Computed values

We ran r2SCAN+rVV10 on one Ar atom on free-standing pristine hexagonal bilayer SiO2 (in its well within the opening) and found that its mean in-plane displacement of the closest O atoms away from the guest (opening widening) is 0.01 angstrom and its mean in-plane displacement of the closest Si atoms away from the guest (opening widening) is 0.01 angstrom.